| crystal | symmetry | system | method | volume [Å³/atom] |
|---|---|---|---|---|
| MgZnSi2O6 | Cm, no. 8 | +1% strain applied along the [010] axis | PET-OMat-S (machine-learned potential) | 10.7 |
| HfTiN2 | P4/mmm | +1% biaxial strain in the (100) plane | GGA-PBEsol | 10.6 |